Computed values

Calculations on the Pt(001)/P4mm-PbTiO3(001)/Pt(001) junction in short circuit (17 cation planes thick, ending in TiO2, fcc Pt strained to fit the film, abrupt single-domain model, with Hf in place of all the outermost cations at its top interface, polarized away from the top interface, at the interface that the polarization points toward) with r2SCAN+rVV10 (remark: not checked against measurements) yield a distance from the film's outermost cations to the electrode's first plane of 2.06 Å, a buckling of the electrode's first plane of 0.00 Å, a Bader charge of the nearer half of the electrode of -2.15 e/nm², a mean Bader charge of the film's outermost O of -1.19 e and a greatest height of the film's O beyond its outermost cations of -0.43 Å.

Calculations on a ferroelectric o-phase (Pca21) Hf0.5Zr0.5O2 (001) layer between two grounded W (110) contacts (8 cation planes thick, ordered alloy, bcc W strained to fit the film, abrupt single-domain model, polarization counted from cubic fluorite, with 1 O added for each outermost cation at its top interface, polarized away from the top interface, at the interface that the polarization points toward) with r2SCAN+rVV10 (remark: not checked against measurements) yield a distance from the film's outermost cations to the electrode's first plane of 2.57 Å, a buckling of the electrode's first plane of 0.34 Å, a Bader charge of the nearer half of the electrode of 0.01 e/nm², a mean Bader charge of the film's outermost O of -1.26 e and a greatest height of the film's O beyond its outermost cations of 0.92 Å.

Calculations on a short-circuited Ag(111)/wurtzite GaN(0001)/Ag(111) capacitor (8 cation planes thick, fcc Ag strained to fit the film, abrupt single-domain model, at the interface that the polarization points away from) with r2SCAN+rVV10 (remark: not checked against measurements) yield a distance from the film's outermost cations to the electrode's first plane of 2.73 Å, a buckling of the electrode's first plane of 0.09 Å, a Bader charge of the nearer half of the electrode of 3.08 e/nm², a mean Bader charge of the film's outermost N of -1.49 e and a greatest height of the film's N beyond its outermost cations of 0.65 Å.

With r2SCAN+rVV10, we obtain for a shorted capacitor of tetragonal (P4mm) BaTiO3 (001) between Pt(001) electrodes (17 cation planes thick, ending in BaO, at -3% biaxial strain, fcc Pt strained to fit the film, single domain, at the interface that the polarization points away from) (remark: not checked against measurements; an interface reacted) a distance from the film's outermost cations to the electrode's first plane of 2.78 Å, a buckling of the electrode's first plane of 0.43 Å, a Bader charge of the nearer half of the electrode of 0.24 e/nm², a mean Bader charge of the film's outermost O of -1.15 e and a greatest height of the film's O beyond its outermost cations of 0.52 Å.

With r2SCAN+rVV10, we obtain for a ferroelectric o-phase (Pca21) Hf0.5Zr0.5O2 (001) layer between two grounded Mo (110) contacts (8 cation planes thick, ordered alloy, bcc Mo strained to fit the film, abrupt single-domain model, polarization counted from cubic fluorite, with 1 O added for each outermost cation at its top interface, polarized toward the top interface, at the interface that the polarization points away from) (remark: not checked against measurements) a distance from the film's outermost cations to the electrode's first plane of 2.79 Å, a buckling of the electrode's first plane of 0.29 Å, a Bader charge of the nearer half of the electrode of 3.02 e/nm², a mean Bader charge of the film's outermost O of -1.24 e and a greatest height of the film's O beyond its outermost cations of 1.48 Å.

With r2SCAN+rVV10, we obtain for a shorted capacitor of polar (Pca21) ZrO2 (111) between Ru(0001) electrodes (6 cation planes thick, hcp Ru strained to fit the film, abrupt single-domain model, polarization counted from cubic fluorite, at the interface that the polarization points toward) (remark: not checked against measurements) a distance from the film's outermost cations to the electrode's first plane of 2.79 Å, a buckling of the electrode's first plane of 0.15 Å, a Bader charge of the nearer half of the electrode of -0.74 e/nm², a mean Bader charge of the film's outermost O of -1.28 e and a greatest height of the film's O beyond its outermost cations of 0.79 Å.

With r2SCAN+rVV10, we obtain for a polar o-phase (Pca21) Hf0.5Zr0.5O2 (111) layer between two grounded Pt (111) contacts (6 cation planes thick, ordered alloy, fcc Pt strained to fit the film, abrupt single-domain model, polarization counted from cubic fluorite, at the interface that the polarization points toward) (remark: not checked against measurements; an electrode reconstructed) a distance from the film's outermost cations to the electrode's first plane of 2.77 Å, a buckling of the electrode's first plane of 0.31 Å, a Bader charge of the nearer half of the electrode of -1.69 e/nm², a mean Bader charge of the film's outermost O of -1.23 e and a greatest height of the film's O beyond its outermost cations of 0.82 Å.

Calculations on the V(001)/P4mm-PbTiO3(001)/V(001) junction in short circuit (16 cation planes thick, ending in TiO2 below and PbO above, bcc V strained to fit the film, abrupt single-domain model, polarized toward the top interface, at the interface that the polarization points away from) with r2SCAN+rVV10 (remark: not checked against measurements; the electrode is strained by up to 7.9%) yield a distance from the film's outermost cations to the electrode's first plane of 2.33 Å, a buckling of the electrode's first plane of 0.00 Å, a Bader charge of the nearer half of the electrode of 4.99 e/nm², a mean Bader charge of the film's outermost O of -1.25 e and a greatest height of the film's O beyond its outermost cations of 0.44 Å.

Calculations on a ferroelectric o-phase (Pca21) ZrO2 (111) layer between two grounded Ti (0001) contacts (6 cation planes thick, hcp Ti strained to fit the film, single domain, polarization counted from cubic fluorite, at the interface that the polarization points away from) with r2SCAN+rVV10 (remark: not checked against measurements; the electrode is strained by up to 7.4%; an electrode reconstructed; an interface reacted) yield a distance from the film's outermost cations to the electrode's first plane of 2.83 Å, a buckling of the electrode's first plane of 1.62 Å, a Bader charge of the nearer half of the electrode of 4.49 e/nm², a mean Bader charge of the film's outermost O of -1.39 e and a greatest height of the film's O beyond its outermost cations of 1.36 Å.

Calculations on a shorted capacitor of tetragonal (P4mm) PbTiO3 (001) between SrO-ended SrRuO3(001) electrodes (17 cation planes thick, ending in TiO2, cubic perovskite SrRuO3 strained to fit the film, abrupt single-domain model, with Sn in place of all the outermost cations at its top interface, polarized toward the top interface, at the interface that the polarization points toward) with r2SCAN+rVV10 (remark: not checked against measurements) yield a distance from the film's outermost cations to the electrode's first plane of 2.15 Å, a buckling of the electrode's first plane of 0.26 Å, a Bader charge of the nearer half of the electrode of -0.56 e/nm², a mean Bader charge of the film's outermost O of -1.36 e and a greatest height of the film's O beyond its outermost cations of -0.19 Å.

Calculations on a short-circuited TaN(111)/Al0.67Sc0.33N(0001)/TaN(111) capacitor with a wurtzite film and Ta-terminated electrodes (rock-salt TaN strained to fit a film 8 cation layers thick, ordered alloy with the less common cation in zigzag chains, sharp interfaces, single domain, polarized toward the interface in question) with r2SCAN+rVV10 (remark: not checked against measurements; the electrode is strained by up to 5.4%) yield a distance from the film's outermost cations to the electrode's first plane of 2.22 Å, a buckling of the electrode's first plane of 0.30 Å, a Bader charge of the nearer half of the electrode of 1.25 e/nm², a mean Bader charge of the film's outermost N of -2.23 e and a greatest height of the film's N beyond its outermost cations of -0.31 Å.

Calculations on the Cr(001)/P4mm-BaTiO3(001)/Cr(001) junction in short circuit (16 cation planes thick, ending in TiO2 below and BaO above, bcc Cr strained to fit the film, single domain, polarized away from the top interface, reached by spontaneous reversal from the opposite polarity, at the interface that the polarization points toward) with r2SCAN+rVV10 (remark: not checked against measurements) yield a distance from the film's outermost cations to the electrode's first plane of 1.80 Å, a buckling of the electrode's first plane of 0.00 Å, a Bader charge of the nearer half of the electrode of 2.90 e/nm², a mean Bader charge of the film's outermost O of -1.27 e and a greatest height of the film's O beyond its outermost cations of -0.08 Å.

With r2SCAN+rVV10, we obtain for a P42/nmc-phase ZrO2(100) slab between two Ti-terminated TiN(111) contacts held at the same potential (8 cation planes thick, clamped to the polar phase's lattice, pseudocubic indices, fourfold axis in the plane along the polar phase's long axis, rock-salt TiN strained to fit the film, abrupt single-domain model, at the wider of its two interfaces) (remark: not checked against measurements) a distance from the film's outermost cations to the electrode's first plane of 2.66 Å, a buckling of the electrode's first plane of 0.17 Å, a Bader charge of the nearer half of the electrode of 5.83 e/nm², a mean Bader charge of the film's outermost O of -1.41 e and a greatest height of the film's O beyond its outermost cations of 1.51 Å.

Calculations on a shorted capacitor of wurtzite Al0.86Sc0.14N (0001) between Mo(111) electrodes (8 cation planes thick, ordered alloy with zigzag chains of the rarer cation, bcc Mo strained to fit the film, abrupt single-domain model, at the interface that the polarization points toward) with r2SCAN+rVV10 (remark: not checked against measurements; the electrode is strained by up to 5.8%) yield a distance from the film's outermost cations to the electrode's first plane of 2.03 Å, a buckling of the electrode's first plane of 0.39 Å, a Bader charge of the nearer half of the electrode of -3.07 e/nm², a mean Bader charge of the film's outermost N of -2.31 e and a greatest height of the film's N beyond its outermost cations of -0.22 Å.

Calculations on a ferroelectric Pca2_1 Hf0.5Zr0.5O2(001) film sandwiched between B-terminated TiB2(0001) electrodes under short-circuit conditions (8 cation planes thick, ordered alloy, AlB2-type TiB2 strained to fit the film, abrupt single-domain model, polarization counted from cubic fluorite, at the interface that the polarization points away from) with r2SCAN+rVV10 (remark: not checked against measurements) yield a distance from the film's outermost cations to the electrode's first plane of 2.58 Å, a buckling of the electrode's first plane of 0.29 Å, a Bader charge of the nearer half of the electrode of 4.42 e/nm², a mean Bader charge of the film's outermost O of -1.49 e and a greatest height of the film's O beyond its outermost cations of 1.40 Å.

With r2SCAN+rVV10, we obtain for tetragonal-phase (P4mm) BaTiO3(001) with RuO2-terminated SrRuO3(001) top and bottom contacts shorted together (17 cation planes thick, ending in BaO, cubic perovskite SrRuO3 strained to fit the film, abrupt single-domain model, with Pb in place of all the outermost cations at its top interface, polarized away from the top interface, at the interface that the polarization points toward) (remark: not checked against measurements) a distance from the film's outermost cations to the electrode's first plane of 1.97 Å, a buckling of the electrode's first plane of 0.03 Å, a Bader charge of the nearer half of the electrode of -1.87 e/nm², a mean Bader charge of the film's outermost O of -1.19 e and a greatest height of the film's O beyond its outermost cations of -0.11 Å.